Calculated properties

Calculations on Na<sub>2</sub>LiSbSe<sub>4</sub> [No. 82] with TASK yield a conduction-band effective mass of 0.99 mₑ.
Calculations on InAu<sub>2</sub>Sb [No. 123] with DFT (PBEsol) yield a unit-cell parameter a of 3.977 Å, a c-axis length of 5.665 Å, a crystal density of 11.68 g/cc and a mean nearest-neighbour (NN) spacing of 2.812 Å.
Calculations on Ga2AlN2P [P63mc] (-4.5% uniaxial strain along [1-100], other dimensions held) with rev-vdW-DF2 yield a DOS within ~0.4 eV of E<sub>F</sub> of 0.071 states/eV per atom, an E(ε) − E(0) of 18.78 meV/atom and a uniaxial stress (+ tensile, − compressive) of -9.924 GPa.
With DFT (PBEsol), we obtain for CsInSe [No. 129] a wavenumber of the lowest-lying optical phonon at the Brillouin zone centre (negative if imaginary) of -54.60 cm^-1, an E<sub>onset</sub> (α = 10 μm⁻¹) of 1.839 eV, a R(589 nm) of 33.06 %, an index of refraction at 589 nm of 3.585, an extinction coefficient at 589 nm of 0.633 and an index of refraction at 193 nm of 1.178.